Calculated properties

[PBEsol] Zr2N2O (I4/mmm), at 4.5 GPa (remark: without LO-TO splitting): highest optical phonon frequency at Γ = 794 cm^-1
[PET-OMat-S (machine-learned potential)] CuGaSi (P4̄3m, no. 215): heat of formation = 0.1 eV/atom
[PBEsol] LaBiAl₂O₆ (P4₂/mcm, no. 132), +1.5% uniaxial strain along [100], other dimensions held: theoretical band gap Eg = 2.8 eV
[rev-vdW-DF2] ordered Sn₀.₅Ge₀.₅Te (Pmn2₁, no. 31), at 2 GPa: DOS at the Fermi level = 0.065 states/eV per atom
[AM05] Ba2SrTi3O9 (Cmmm), +2.4% uniaxial strain along [100]: directionally averaged hole effective mass (harmonic mean) = 1.151 m0
[PBE] MoP (P6₃/mmc, no. 194) (remark: doubtful: it includes the strain energy of another functional's geometry): heat of formation = -0.2 eV/atom
[PBE] TbAs (Fm-3m): total magnetic moment per atom = 3.0 μ_B/atom
[PBE] Mg₂CdPAs (P3m1, no. 156), +1.2% biaxial strain in the (0001) plane: theoretical band gap Eg = 0.5 eV
[r2SCAN] ordered In₀.₅Ga₀.₅P₀.₇₅As₀.₂₅ (Pm, no. 6): atomic volume = 24 Å3/atom
[PBE] In₄N₃Cl₃ (Cm, no. 8), -1% biaxial strain in the (001) plane (remark: doubtful: the gap is so narrow that the bands may be crossed or inverted): theoretical band gap Eg = 0.1 eV
[PBE] ordered W₀.₅Mo₀.₅N (Imm2, no. 44), +2% uniaxial strain along [100]: theoretical band gap Eg = 0.0 eV
[MACE-MPA-0 (machine-learned potential)] YScN2 (P4/mmm): elastic constant C44 = 149.0 GPa
[LDA] Pb₂ZnF₆ (I4/mmm, no. 139): theoretical Eg (direct) = 3.966 eV
[r2SCAN] ordered AlAs₀.₅Sb₀.₅ (P4̄m2, no. 115): average electron effective mass = 0.19 m0
[PET-OMat-S (machine-learned potential)] CoAl₇ (P6̄m2, no. 187): lowest zone-center optical phonon frequency (negative if imaginary) = 22.47 cm^-1
[vdW-DF] Ba2CaWO6 (I4/m), -3% biaxial strain in the (110) plane: E_strain = 22.89 meV atom⁻¹, mean in-plane normal stress in the tension-positive convention = -8.039 GPa
[PET-OMat-S (machine-learned potential)] Ba₂FeNbO₆ (P4/mmm, no. 123) (remark: without LO-TO splitting): highest optical phonon frequency at Γ = 659 cm^-1
[r2SCAN] 2H-Si₀.₅Ge₀.₅ (remark: doubtful: it includes the strain energy of another functional's geometry): ΔE (vs. I4̄m2 phase) = -418.2 meV atom⁻¹
[r²SCAN+rVV10] TaWSe2Te2 (P-6m2): electronic density of states near the Fermi level (within about 0.2 eV) = 0.815 states/eV per atom
[r2SCAN] Hf5NbC6 (C2/m), +1% biaxial strain in the (001) plane: distance from C to its farthest first-shell neighbor = 2.345 angstrom, lattice strain Δd/d0 of the (001) planes = -0.484 %
[PBEsol] ZnS (P4₂/mnm, no. 136): bulk modulus B = 72 GPa; vs observed: ZnS (sphalerite, F-43m): bulk modulus 75.2 GPa
[PBE] Sr₂NbPbO₆ (P4/mmm, no. 123): mass per unit volume = 6.248 g/cc, mean nearest-neighbour (NN) spacing = 2.229 angstrom, unit-cell parameter a = 4.216 angstrom, unit cell dimension c = 8.544 angstrom, Nb-site bond length averaged over the 6 nearest neighbours = 2.047 angstrom
[PET-MAD-S 1.6 (machine-learned potential)] ordered Mg₀.₅Zn₀.₅F₂ (Cmmm, no. 65), +1.6% uniaxial strain along [010], other dimensions held: E_strain = 1.789 meV atom⁻¹, axial stress under uniaxial loading (tensile positive) = 3.116 GPa
[PBEsol] Ti2NbVO8 (Pmmm), +2% biaxial strain in the (100) plane: total magnetic moment per atom = 0.1 μ_B/atom
[PET-OMat-S (machine-learned potential)] hexagonal FeSe (P63/mmc): lowest zone-center optical phonon frequency (negative if imaginary) = 64.05 cm^-1
[r2SCAN] siderite (FeCO₃), -1.5% uniaxial strain along [1-100]: total magnetic moment per atom = 0.8 μ_B/atom
[SevenNet-0 (machine-learned potential)] InBAsSb (Pm) (remark: without LO-TO splitting): highest optical phonon frequency at Γ = 626 cm^-1
[r2SCAN] AlAs (F4̄3m, no. 216), on the lattice of AlP: directionally averaged hole effective mass (harmonic mean) = 0.294 m0
[r2SCAN] Hf₂Ti₃CN₄ (R3m, no. 160), -3% biaxial strain in the (0001) plane, other dimensions held: electronic density of states near the Fermi level (within about 0.2 eV) = 0.327 states/eV per atom
[PBEsol] hexagonal close-packed Ir, -2% biaxial strain in the (0001) plane: electronic density of states near the Fermi level (within about 0.2 eV) = 1.121 states/eV per atom, average Fermi velocity = 5.861 10⁵ m/s, mean in-plane normal stress in the tension-positive convention = -14.78 GPa
[rSCAN] SrAl₂HfO₆ (R32, no. 155) (remark: doubtful): directionally averaged hole effective mass (harmonic mean) = 1.768 m0
[HSE06] InAl2Sb3 (P3m1): theoretical Eg (direct) = 1.540 eV